We ran DFT (PBEsol) on the band of the Ga-O stretch of O bonded to three Ga and Zn (mixed with the Zn-O stretch of O bonded to three Ga and Zn; one mode per cell) at the reacting site before the step O-GaMe2* + H2O → O-GaMe(OH)* + CH4 (earlier: GaMe3 binds at O-H and loses Me as CH4) on amorphous InGaZnO4 with 6.9 OH/nm² (computational cell 1.2 nm² in area) (remark: not checked against measurements; one small patch, and a learned potential made the glass; noisy force constants; less sure, as it couples to atoms that were held; rough, from few k-points) and found that its infrared intensity (per cell, summed over both in-plane directions) is 110 km/mol.

We ran rev-vdW-DF2 on the band of the scissor of NH2 bonded to two Hf (2 modes per cell) at the reacting site before the step N-H* + MoO2Cl2 → N-MoO2Cl* + HCl on m-HfO2(001), aminated, with bridging NH2 and bridging OH densities of 3.8 and 3.8 per nm² respectively (computational cell 1.1 nm² in area) (remark: not checked against measurements) and found that its infrared intensity (per cell, field normal to the surface) is 41 km/mol.

We ran rev-vdW-DF2 on the band of the scissor of AsH2 bonded to Si (one mode per cell) at the reacting site after the step AsH3(g) → AsH2* + H* (at the two atoms of one dimer (bare Si and bare Sn)) on bare Si(001) slab with the (2×1) reconstruction (computational cell 2.4 nm² in area) (remark: not checked against measurements; the product may have lower forms) and found that its infrared intensity (per cell, field normal to the surface) is 0.2 km/mol.

We ran rev-vdW-DF2 on the band of the torsion of OH bonded to Si (mixed with the bend of OH bonded to Hf; one mode per cell) at the reacting site after the step O-Hf(C5H5)(OH)2* + H2O → O-Hf(OH)3* + CpH (earlier: HfCp(NMe2)3 binds at O-H and loses NMe2 as HNMe2, then H2O replaces the grafted group's NMe2 with OH, releasing HNMe2 (twice)) on α-cristobalite SiO2(101) surface with 4.9 single silanol groups per nm² (computational cell 1.6 nm² in area) (remark: not checked against measurements; the product may have lower forms) and found that its infrared intensity (per cell, field normal to the surface) is 2.4 km/mol.

We ran rev-vdW-DF2 on the band of the symmetric Rh-Si stretch of SiH bonded to three Rh (one mode per cell) at the reacting site before the step SiH3* → SiH2* + H* (earlier: SiH4 dissociates at its bond to H) on bare Rh(111) (1.0 nm² cell) (remark: not checked against measurements; two H had left the Si atom beforehand, which the equation doesn't show) and found that its infrared intensity (per cell, field normal to the surface) is 3.9 km/mol.

We ran r2SCAN+rVV10 on the band of the up-and-down vibration of H bonded to three Mo (mixed with the in-plane vibration of H bonded to three Mo; one mode per cell) at the reacting site after the step C5H5* → C5H4* + H* (earlier: Cp is adsorbed alone) on bare molybdenum (110) substrate (computational cell 1.1 nm² in area) (remark: not checked against measurements; the product may have lower forms) and found that its infrared intensity (per cell, field normal to the surface) is 0.0 km/mol.

When the band of the wag of BH2 bonded to B and N (the lower in wavenumber of 2 such; 2 modes per cell) at the reacting site after the step N-H* + B2H6 → N-B2H5* + H2 on β-Si3N4(0001) with 6.0 NH2 and 6.0 NH per nm² (1.5 nm² cell) is calculated with rev-vdW-DF2 (remark: not checked against measurements; the product may have lower forms), the infrared intensity (per cell, field normal to the surface) is 2.2 km/mol.

When the band of the bend of OH bonded to two Al (mixed with the symmetric N-C stretch of CH3 bonded to N; rock of CH3 bonded to N; the higher in wavenumber of 2 such; one mode per cell) at the reacting site after the step O-H* + SiMe2(NMe2)2 → O-SiMe2(NMe2)* + HNMe2 on hydroxylated α-Al2O3(0001), with 15.3 bridging OH per nm² (1.4 nm² cell) is calculated with DFT (PBEsol) (remark: not checked against measurements; the product may have lower forms; rough, from few k-points), the infrared intensity (per cell, summed over both in-plane directions) is 86 km/mol.

When the band of the Al-N stretch of NH2 bonded to Al and Hf (mixed with the antisymmetric Al-N stretch of NH bonded to three Al; one mode per cell) at the reacting site after the step N-H* + HfCl4 → N-HfCl3* + HCl on AlN(10-10) with NH2 and H coadsorbed one per site on all first-layer Al and N atoms respectively (computational cell 0.9 nm² in area) is calculated with rev-vdW-DF2 (remark: not checked against measurements; the product may have lower forms), the infrared intensity (per cell, field normal to the surface) is 27 km/mol.

When the band of the bend of CH bonded to two C and W (mixed with the C-C stretch of CH bonded to two C and W; bend of CH bonded to two C and two W; the 3rd highest in wavenumber of 7 such; one mode per cell) at the reacting site after the step aniline → NHPh* + H* (aniline dissociates at a bond to H) on bare tungsten (110) substrate (computational cell 1.1 nm² in area) is calculated with DFT (PBEsol) (remark: not checked against measurements; the product may have lower forms), the infrared intensity (per cell, field normal to the surface) is 0.1 km/mol.

We ran DFT (PBEsol) on the band of the antisymmetric C-H stretch of CH3 bonded to N (the 2nd highest in wavenumber of 3 such; 7 modes per cell) at the reacting site after the step Ta(NMe2)5 → Ta(NMe2)4* + NMe2* on bare ruthenium (0001) substrate (computational cell 1.0 nm² in area) (remark: not checked against measurements; another conformer than in r2SCAN+rVV10; the product may have lower forms) and found that its infrared intensity (per cell, field normal to the surface) is 41 km/mol.

We ran DFT (PBEsol) on the band of the antisymmetric deformation of CH3 bonded to Si (mixed with the antisymmetric deformation of CH3 bonded to N; umbrella of CH3 bonded to N; 7 modes per cell) at the reacting site after the step SiMe3(NMe2) → SiMe3* + NMe2* on bare GaAs(110) surface (computational cell 1.4 nm² in area) (remark: not checked against measurements; the product may have lower forms; rough, from few k-points) and found that its infrared intensity (per cell, summed over both in-plane directions) is 120 km/mol.